Simulation summary

GeSn3S7Se (P3m1); r²SCAN+rVV10; directionally averaged hole effective mass (harmonic mean) 0.507 m_e
SnAgNaMgS4 (I-4); r²SCAN+D3(BJ) (remark: doubtful); directionally averaged hole effective mass (harmonic mean) 2.307 m_e